tetragonal VCrAsO6 [P42nm, no. 102] / r2SCAN+U / average Bader charge of Cr 1.94 e / average Bader charge of V 2.25 e / average Bader charge of As 2.90 e / average Bader charge of O -1.18 e